{"compound": "C54 TiSi2 (131) twin boundary with Sn substituting for Si", "system": "1.37 solute atoms per nm², with a the shortest axis and c the longest", "method": "r2SCAN", "shortest Sn-Si distance [Å]": 2.66, "shortest Sn-Ti distance [Å]": 2.70, "Bader charge of the Sn solute [e]": -0.16, "expansion normal to the boundary, relative to the clean one [Å]": 0.12}